First-principles data

r2SCAN on HSE06 geometries run on tetragonal rutile tin dioxide, Ga–Ta defect pair (GaSn–TaSn), charge +1, spin 1/2, about Cs symmetry, nucleus: Sn with 6 O at 2.06 to 2.07 Å, 4.66 Å from the atom with the most spin (remark: the isotropic part lacks core polarization) finished: isotropic ¹¹⁹Sn hyperfine coupling constant A_iso = 22.1 MHz, A_dip(¹¹⁹Sn) (A∥ = A_iso + 2A_dip) = 0.49 MHz
DD-PBE0 on HSE06 geometries run on baddeleyite-type hafnium oxide, Sn–Cu defect pair (Sn_{Hf}–Cu_{i}), charge 0, spin 1/2, about C1 symmetry, nucleus: Sn with 5 O at 2.03 to 2.21 Å and 1 Cu at 2.45 Å, part of the defect and with the most spin (remark: this charge is never the stable one; the isotropic part lacks core polarization) finished: isotropic ¹¹⁹Sn hyperfine coupling constant A_iso = -20142 MHz, A_dip(¹¹⁹Sn) (A∥ = A_iso + 2A_dip) = -125 MHz
r2SCAN on HSE06 geometries run on alpha-quartz SiO2 in P3221, Mg on Si's site next to Sn on Si's site, charge -1, spin 1/2, about C1 symmetry, nucleus: Sn with 4 O at 1.90 to 1.93 Å, part of the defect, 1.93 Å from the atom with the most spin (remark: HSE06, which gave the structure, may spread the hole too far; the isotropic part lacks core polarization) finished: isotropic ¹¹⁹Sn hyperfine coupling constant A_iso = 495 MHz, A_dip(¹¹⁹Sn) (A∥ = A_iso + 2A_dip) = -10.6 MHz